V5Co8 (R-3m) by r2SCAN → saturation magnetic polarisation J$_{s}$ 0.74 T, spin polarization at the Fermi level -17 %
Nb2Be17 (R-3m) by r2SCAN → ⟨ε$_{2}$^inter⟩ (800–2500 nm) 34
tetragonal Fe$_{3}$CoRh$_{12}$ (P4/mmm, tetragonal) by r2SCAN → Fe 3d partial density of states at the Fermi level per eV per Fe atom 0.43, Co 3d partial density of states at the Fermi level per eV per Co atom 0.64, Rh 4d partial density of states at the Fermi level per eV per Rh atom 0.78
orthorhombic La$_{2}$RhZn$_{5}$ (Cmcm, orthorhombic) by r2SCAN → unscreened free-carrier plasma energy ħω_p 3.10 eV, smallest eigenvalue of the unscreened plasma frequency tensor 2.34 eV, first (lowest) plasmon energy 12.49 eV, quasi-static Q$_{LSPR}$ (−ε$_{1}$/ε$_{2}$) at 633 nm 0.54, solar absorptance at zero transmittance 33 %, visible light transmittance of a 10 nm film 27 %
marcasite-type CoAs$_{2}$ by HSE06 → calculated band gap E$_{g}$ 0.00 eV [lab value: CoAs2 (P21/c): band gap 0.35 eV (thermal gap, approximate)]
triclinic K$_{2}$Mo$_{4}$O$_{13}$ by r2SCAN → average Bader volume of K 20.5 Å³, average Bader volume of Mo 9.4 Å³, average Bader volume of O 15.8 Å³
monoclinic Bi$_{12}$MnO$_{20}$ (C2, monoclinic) by r2SCAN+U shifted to the HSE06 gap → calculated absorption onset relative to the band gap 0.74 eV, threshold energy for direct absorption of 10 per micrometer 4.59 eV, direct-transition absorption coefficient α(589 nm) 0.00 per μm, η$_{max}$ of an ideal 0.5 μm thick solar cell (direct transitions only) 3.2 %
Ca4PtAg3 (P4/mmm) by r2SCAN → abs. cross section per particle volume (small sphere in water, 400–700 nm) 42 μm²/μm³, abs. cross section per particle volume (small sphere in water, 700–1350 nm) 6.6 μm²/μm³
trigonal ZrWMoO$_{8}$ (P3m1, trigonal) by r2SCAN+rVV10 → band gap pressure coefficient -38.4 meV/GPa, calculated slope of E$_{g}$ versus the natural logarithm of volume 0.15 eV, calculated derivative of the smallest direct gap with respect to ln V 0.11 eV, K 4.0 GPa
hexagonal Y$_{3}$CuGa$_{3}$Ge$_{2}$ (P$\bar{6}$2m, hexagonal) by r2SCAN → Re(ε) at 633 nm 3.6, imaginary relative permittivity (2nk) at 633 nm 22
Sc4CuZnAl2 (R-3m) by r2SCAN → interband ε$_{2}$ at 3 eV 11, interband ε$_{2}$ at 5 eV 8.0
tetragonal Y$_{2}$Ru$_{5}$GeB$_{2}$ (P4/mbm, tetragonal) by r2SCAN → ⟨ε$_{2}$^inter⟩ (800–2500 nm) 33
tetragonal ordered SrRh$_{2}$Sn$_{1.5}$Ge$_{0.5}$ (P$\bar{4}$m2, tetragonal) by r2SCAN → electric field gradient V$_{zz}$ at Sr 0.94 ×10²¹ V/m², EFG asymmetry parameter η at the Sr site 0.46, absolute value of eQV_zz/h at the strontium nucleus 6.94 MHz, frequency of the uppermost Sr NQR line 1.14 MHz, electric field gradient V$_{zz}$ at Ge -5.66 ×10²¹ V/m², EFG asymmetry parameter η at the Ge site 0.00
orthorhombic La$_{3}$BiO$_{4}$Br$_{4}$ (Pmm2, orthorhombic) by r2SCAN+rVV10 → electron effective mass along c 0.80 m₀, electron effective mass along the a axis 1.4 m₀, electron effective mass along [010] 1.9 m₀
lishizhenite (ZnFe$_{2}$(SO$_{4}$)$_{4}$·14H$_{2}$O) by r2SCAN+U+rVV10 shifted to the HSE06 gap → threshold energy for direct absorption of 1 per micrometer 3.83 eV, calculated absorption onset relative to the band gap 0.07 eV, threshold energy for direct absorption of 10 per micrometer 4.14 eV, direct-transition absorption coefficient α(589 nm) 0.00 per μm, η$_{max}$ of an ideal 0.5 μm thick solar cell (direct transitions only) 0.2 %
orthorhombic TlCdHfF$_{7}$ (Cmcm, orthorhombic) by r2SCAN → hull distance 0.0 meV/atom, cohesive energy (E$_{coh}$) 4.78 eV per atom, density 6.53 g cm⁻³, E$_{form}$ (SOC) -3.187 eV per atom